Simulation summary

At the r2SCAN+rVV10//rev-vdW-DF2 level, the Langmuir–Hinshelwood step cyclo[CCH<sub>2</sub>CH<sub>2</sub>CHCCH<sub>2</sub>CHCH](a) + O(a) → cyclo[CCH<sub>2</sub>CHCHCCH<sub>2</sub>CHCH](a) + OH(a) over Rh(100) (remark: the same calculation in rev-vdW-DF2 missed its lab check) shows an energy barrier measured from the isolated adsorbed reactants of 1.26 eV.

According to rev-vdW-DF2, the reaction Ir(MeCp)(cod)* + O* → Ir(cyclo[C(CH2)CHCHCHCH])(cod)* + OH* on Ir(111) precovered with 7.4 O per nm² (1.61 nm² cell, cod: 1,5-cyclooctadiene) (remark: this method missed its lab check on clean surfaces' barriers; includes a transfer of charge that depends on the cell, and is probably overstated; the barrier may be too high, as the path starts above the reactants' lowest state) has an energy barrier measured from the isolated adsorbed reactants of 1.06 eV.

At the optB88-vdW//rev-vdW-DF2 level, the reaction BH3* + F* → BH2* + HF* on Ru(0001) precovered with 11.8 F per nm² (1.02 nm² cell) (remark: the same calculation in rev-vdW-DF2 missed its lab check on clean surfaces' barriers; only an estimate, as no saddle converged) shows an energy barrier measured from the isolated adsorbed reactants of 1.51 eV.

At the r2SCAN+rVV10//rev-vdW-DF2 level, the reaction MoBr4* + B* → MoBr3* + BBr* on Mo(110) precovered with 23.2 B per nm² (1.12 nm² cell) (remark: the same calculation in rev-vdW-DF2 missed its lab check on clean surfaces' barriers; the path may rise further; only an estimate, as no saddle converged) shows an energy barrier measured from the isolated adsorbed reactants of 0.66 eV.